DFT results

crystal; space group; case; experiment; functional; remark; ΔEf [eV per atom]
WMoTe4; Pm; -; -; rVV10; -; -0.09
ordered CdS0.2Te0.8; R3m; -; -; DFT (LDA); -; -0.34
HfSe4Sn; P-4m2; -; -; DFT-PBEsol; -; -0.63
BiCo4In; P-6m2; -; -; SCAN; doubtful: it includes the strain energy of another functional's geometry; 0.53
N7Nb3Zr4; C2/m; -; -; DFT-PBEsol; -; -1.65
AuBiV2O6; Pmm2; -; -; SCAN; doubtful: it includes the strain energy of another functional's geometry; -1.74
N5Nb3; Cmcm; -; -; revPBE; -; -0.99
ReS4Se4W3; P-6m2; -; -; PET-OMat-S (machine-learned potential); doubtful: it includes the strain energy of another functional's geometry; -0.52
Cl3I3Rb2Te; R3m; -; -; SevenNet-0 (machine-learned potential); -; -1.14
Ba2OS; P4/mmm; -; -; SevenNet-0 (machine-learned potential); -; -2.17
GeNbO8ScSi; I-4m2; -; -; DFT (LDA); -; -2.95
CCu6Te; P-6m2; -; -; PBE+rVV10L; doubtful: it includes the strain energy of another functional's geometry; 0.63
ordered Ba0.5Sr0.5Ga2Te4; C2; -; -; PET-OMat-S (machine-learned potential); -; -0.76
hexagonal CW; -; -; formation enthalpy -9.1 kcal/mol, or -0.197 eV/atom (hexagonal); DFT (LDA); -; -0.25
HgS6Zn5; P3m1; -; -; AM05; doubtful: it includes the strain energy of another functional's geometry; -0.62
Co2Fe; C2/m; -; -; DFT-PBEsol; -; 0.04
AsBa2O6Ta; P4/mmm; -; -; LAK; doubtful: it includes the strain energy of another functional's geometry; -2.71
ZnGeN2; P-6m2; -; -; PBE+D3(BJ); -; 0.66
B2NSb; R3m; -; -; DFT (LDA); doubtful: it includes the strain energy of another functional's geometry; 0.63
NiPdSi2Ti2; P21/m; -; -; DFT (r2SCAN); -; -0.87
ordered Sn0.5Ge0.5Te; P4/mmm; -; -; PET-OMAD-S (machine-learned potential); -; -0.17
Al2GaN3; Cm; Cm-ordered, unlike-pair fraction 39%; -; MACE-MPA-0 (machine-learned potential); -; -1.15
AgBrIK; R3m; -; -; MACE-MPA-0 (machine-learned potential); -; -1.04
AgAsSe2; R-3m; -; AgAsSe2 (phase not stated): formation enthalpy -54.4 kJ/mol (298 K, EMF); DFT-PBEsol; -; -0.09
Ni4MnCu3; I4/mmm; -; -; DFT-PBE; -; 0.01
S2SeZn3; P3m1; P3m1-ordered, unlike-pair fraction 17%; -; PBEsol+D3(BJ); -; -0.77
In6Ni4Rb; P-6m2; -; -; DFT (r2SCAN); -; -0.07
Al2AsB4P5; Pmm2; -; -; DFT-PBEsol; -; -0.22
O5Pb3Zr; I4/mcm; -; -; WC; doubtful: it includes the strain energy of another functional's geometry; -1.75
AsNb; I41md; -; -; LAK; doubtful: it includes the strain energy of another functional's geometry; -0.67
ordered Sn0.1Ge0.8Si0.1; Cm; -; -; DFT-PBEsol; -; 0.03
Si3GeO8; P4/mmm; -; -; DFT-PBE; -; -1.37